Computed values

Formula	Symmetry	System	Theory	Remark	Result
Sr2Rh4ZnSn3	C222	Al substituting for Sn (5-fold site), 1 in 9	r2SCAN	-	density of states within about 0.4 eV of the Fermi level 0.425 states/eV per atom
NbMn2S6	C2/m	sheet, 2 layers	LDA	-	net magnetic moment 0.6 μB per atom
Y8BiTe4Se3	R-3m	-	r2SCAN	-	density of states within about 0.4 eV of the Fermi level 0.452 states/eV per atom
La2Pt4Al3Si	P-4m2	neutral antisite La on the Al sublattice (5-fold site), 30-atom host supercell, chemical potentials taken from the elemental phases	r2SCAN	-	formation energy 1.7 eV
Ba6Ni2S7O	C2	-	r2SCAN	-	net magnetic moment 0.1 μB per atom
Al4Zr2C5	C2/m	-	r2SCAN	-	density of states within about 0.4 eV of the Fermi level 0.153 states/eV per atom
InAl5As6	R3	neutral In self-interstitial, supercell size: 24 atoms	TPSSh	-	theoretical widest gap near the Fermi level 0.802 eV; theoretical gap between filled and empty levels 0.000 eV
BaS3 (010)	Aea2	t_film = 8.6 Å	HSE06	-	ionization potential 5.4 eV
MgAg2GeTe4 (100)	I-42m	t_film = 12.7 Å	HSE06	-	theoretical band gap 1.0 eV
Ru3Pt2	I4/mmm	Ga-on-Pt substitution, 1 out of 10	r2SCAN	-	lattice constant a 2.704 Å; lattice constant c 19.48 Å; mean distance from the doped site to its 12 nearest neighbours 2.745 Å; change in volume per atom -0.158 %
Li2TlMnBr6	P-1	(100) surface, 20.8 Å film	PBEsol	-	net magnetic moment 0.4 μB per atom
La3UAs4	Pm-3m	-	r2SCAN	-	formation energy -1.7 eV per atom
Rh2In9	P21/c	Pt-on-Rh substitution, 1 out of 8	r2SCAN	-	lattice constant a 7.014 Å; lattice constant b 7.060 Å; lattice constant c 9.773 Å; mean distance from the doped site to its 9 nearest neighbours 2.844 Å; change in volume per atom 0.246 %
Zr3As2	Pnma	-	WC	doubtful: it includes the strain energy of another functional's geometry	formation energy -1.1 eV per atom
CdHg2ZnTe4	Cm	-	PET-MAD-S 1.6 (machine-learned potential)	-	volume 34 Å³ per atom
MnP-type ZrTe	-	-	v2-sregTM	-	density of states within about 0.2 eV of the Fermi level 0.423 states/eV per atom
Au6AgSn	P-6m2	neutral H interstitial, supercell size: 24 atoms	vdW-DF2	-	density of states within about 0.4 eV of the Fermi level 0.267 states/eV per atom
RuPtAl2	P4/mmm	neutral antisite Al on the Ru sublattice, 32-atom host supercell, chemical potentials taken from the elemental phases	r2SCAN	-	formation energy 2.3 eV
Ag3GeS4	Pmn21	neutral vacancy on the Ge sublattice, supercell size: 32 atoms	LDA	-	density of states within about 0.4 eV of the Fermi level 0.459 states/eV per atom
MgPt2In (100)	I4/mmm	t_film = 6.2 Å	HISS	-	work function 4.2 eV
SnSi6C (010)	Cm	t_film = 7.3 Å	HSEsol	-	theoretical band gap 0.2 eV
CdSiN2 (110)	I-42d	t_film = 6.7 Å	HISS+SOC	-	theoretical band gap 3.1 eV
Fe3Co4NiB4	Cm	Mn substituting for Fe (next to 4 B, 5 Co, 3 Fe and 3 Ni), 1 in 9	r2SCAN+rVV10	-	substitution energy -0.5 eV
VNi7	P-6m2	neutral V-on-Ni antisite (site 1 of 3), 24-atom cell, Ni-rich	MACE-MPA-0 (machine-learned potential)	-	formation energy -0.8 eV
La3Pt4Ge2	C2/m	neutral La vacancy (site 1 of 2), 27-atom cell, from the pure elements	BEEF-vdW	doubtful: it includes the strain energy of another functional's geometry	formation energy 4.0 eV
Y3Au5	P-62m	(10-10) surface, 18.9 Å film	r2SCAN	-	surface energy 1.3 J/m²
PtSn2 (010)	P21/c	t_film = 13.1 Å	r2SCAN	-	work function 4.2 eV
La2AlSi	Pmc21	-	HISS+SOC	-	density of states within about 0.2 eV of the Fermi level 0.770 states/eV per atom
B5N4P	I-4m2	-	PET-OMat-S (machine-learned potential)	-	volume 7 Å³ per atom
W3Ag (010)	Immm	t_film = 8.8 Å	optB88-vdW	-	density of states within about 0.2 eV of the Fermi level 0.830 states/eV per atom
Co2AgAl (11-20)	P-6m2	t_film = 4.0 Å	PBEsol	-	density of states within about 0.2 eV of the Fermi level 1.103 states/eV per atom; largest spin moment on one atom 1.547 μB
AuGeTe4	-	(100) film, about 10 Å thick (on the ordered crystal's own axes), with Se for the outermost Te	rMS-RPBEl	-	work function 5.3 eV